Simulation summary

We ran r2SCAN+rVV10//rev-vdW-DF2 on the reaction Rh(EtCp)(CO)* → Rh(EtCp)* + CO* on Rh(111) (remark: the same calculation in rev-vdW-DF2 missed its lab check; the slab's lower magnetic state isn't used) and found that its forward activation barrier from the adsorbed reactant is 0.08 eV. When the gas-phase dissociation SiCl2(thf) → SiCl(thf) + Cl (thf: tetrahydrofuran) is calculated with r2SCAN-D4//ωB97X-D3(BJ) (remark: not checked against measurements), the ΔE_diss(0 K) is 4.39 eV. When the Ruddlesden–Popper (RP) compound Ca3Hf2O7 ((001) film at 0% biaxial strain, space group Cmc21) is calculated with LDA (remark: not checked against measurements), the E(strained) − E(stress-free) is 33.1 meV per formula unit and the ⟨σ∥⟩ (tension positive) is -0.1 GPa. When gaseous SnCl3(OPh) (name: trichloro(phenoxo)tin) is calculated with ωB97M-V//ωB97X-D3(BJ), the ΔE_relax (cation, neutral geometry → cation geometry) is -0.67 eV and the ΔE_relax (anion, neutral geometry → anion geometry) is -1.31 eV. We ran PBEsol on HSE06 geometries on the point defect V_In in zinc-blende InP (space group #216) (charge 0, spin 1/2, about Cs symmetry, nucleus: In with 4 P at 2.55 to 2.56 Å, 4.33 Å from the atom with the most spin) (remark: a lower, rearranged state exists; the state is in doubt; the isotropic part lacks core polarization) and found that its isotropic part of the ¹¹⁵In hyperfine interaction is 169 MHz and its anisotropic ¹¹⁵In hyperfine interaction constant b (A∥ = a + 2b) is 5.04 MHz. When the reaction Ge2H6(g) → GeH3* + GeH3* (dissociative adsorption; GeH3 goes to the Si rest atom and GeH3 to the Si adatom) at an adatom and the nearest rest atom (bare Si and bare Si) on clean Si(111)-(2×2) with adatoms (periodic surface cell, 1.54 nm²) is calculated with rev-vdW-DF2//r2SCAN+rVV10 (remark: r2SCAN+rVV10 missed its lab check on barriers), the activation barrier relative to the adsorbed state is 0.52 eV, the saddle-point energy relative to the separated reactants is 0.12 eV, the energy barrier of the reverse step is 2.10 eV and the overall reaction barrier, maximum energy rise from any state to a subsequent state is 0.52 eV. When the etch step CHF3(g) → CHF2 (on 1 Hf and 1 O) + F (on 2 Hf) (CHF3 breaking its C-F bond) on bare monoclinic HfO2(001) (1.06 nm² cell) is calculated with transition-state theory on rev-vdW-DF2//r2SCAN+rVV10 (remark: not checked against measurements; the surface is metastable, as it has a lower form), the base-10 logarithm of the forward rate per unoccupied site in s⁻¹, from the gas at 1 Torr, 25 °C is -0.1, the base-10 logarithm of the forward rate per unoccupied site in s⁻¹, from the gas at 1 Torr, 250 °C is 0.7, the base-10 logarithm of the forward rate per unoccupied site in s⁻¹, from the gas at 1 Torr, 600 °C is 1.4, the log10 of the rate coefficient in s⁻¹ for crossing the activation barrier from the adsorbed state, 25 °C is 3.9, the log10 of the rate coefficient in s⁻¹ for crossing the activation barrier from the adsorbed state, 250 °C is 7.7 and the log10 of the rate coefficient in s⁻¹ for crossing the activation barrier from the adsorbed state, 600 °C is 9.8. When a vacant Zr site on the Al–Zr-terminated (111) surface of Zr3Al in the cubic L12 phase (without surface reconstruction) is calculated with RPBE (remark: the same calculation in r2SCAN missed its lab check on pure metals' adatoms), the Em is 0.82 eV and the diffusion activation energy Q = E_f + Em, stoichiometric crystal at 300 °C is 1.62 eV. When the reaction NiCp2* → Ni(cyclo[CCHCHCHCH])(Cp)* + H* on Ni/Si-terminated NiSi(111) precovered with 1.3 (Cp) per nm² (1.54 nm² cell) is calculated with rev-vdW-DF2, the C-H bond length in the transition state (breaking bond) is 1.56 Å, the rigid-slab imaginary frequency at the first-order saddle point, given as a positive number is 816 cm⁻¹, the net Bader charge of the adsorbate at the transition state is -0.80 e and the ZPE(TS) − ZPE(reactant state) is -0.19 eV. We ran r2SCAN+rVV10 on the reaction SiH2CH3* → SiH2* + CH3* (decomposition of an adsorbed fragment; the group's CH3 moves to a surface Si atom that is three or more bonds from its site, and its Si atom bonds to a surface Ge atom that is two bonds from its site) at the two atoms of one dimer (Si-SiH2CH3 and Si-H) on otherwise clean Si0.5Ge0.5(001)-2×1, strained to the lattice of Si (−2.0%) (2.36 nm² cell) (remark: this method missed its lab check on barriers; a state with two lone dangling bonds may have a lower, spin-polarized form; one random arrangement of the alloy) and found that its activation energy relative to the initial point of the path is 1.25 eV and its energy barrier of the reverse step is 1.46 eV. When B at the (10-12)[1-210] symmetric tilt grain boundary in hcp Ru (interstitial, 5.84 solute atoms per nm²) is calculated with PBEsol + Landauer transport (remark: the same calculation in r2SCAN missed its lab check on pure metals' clean boundaries; the solute changed the boundary's structure; may not be converged), the excess specific resistance relative to the clean boundary is 0.016 fΩ m², the RA product is 0.560 fΩ m², the mean electron reflectance is 49.3 % and the G/A (Landauer) is 0.8791 ×10¹⁵ S/m². When an O atom (bonded to 1 In, 1 Ga and 1 Zn; 3.63 Å from the defect) at interstitial H (charge -1; as a hydroxyl; nearest metals Zn at 2.5 Å, Ga at 2.8 Å, In at 2.9 Å, Zn at 3.0 Å and Ga at 3.1 Å) in amorphous InGaZnO4 (cooled at 270 K/ps) is calculated with HSE06 on r2SCAN geometries (remark: such values missed their lab check; a learned potential made the glass; metals trap two of the electrons, and in HSE06 such forms are almost never as stable as charge +1; includes a lasting rearrangement of the glass), the NQCC C_Q for ¹⁷O is 5.08 MHz.